r²SCAN run on ZnNa₂GeS₄ (Pc) finished: electronic permittivity = 4.26, lowest optical vibration at Γ = 62 cm⁻¹, highest vibration at Γ, with the longitudinal shift = 426 cm⁻¹, mean frequency of the polar vibrations = 193 cm⁻¹
r²SCAN run on KTaP₄O₁₃ (P2₁2₁2₁) finished: magnetic moment = 0.0 μB/atom
r²SCAN run on Sr2CaAl3 (R-3m) finished: share of sunlight that a flat surface absorbs = 36 %, plasmonic quality −ε1/ε2 at 555 nm = 0.48, reflectance at 555 nm = 56 %, transmittance of daylight through a film 10 nm thick = 37 %, contrast of the reflectance between polarisations at 555 nm = 13 points, ratio of the second-greatest to the greatest of the three principal plasma energies = 1
r2SCAN+rVV10 run on Cd₃AsBr₃ (Pm) finished: volume = 31 Å³/atom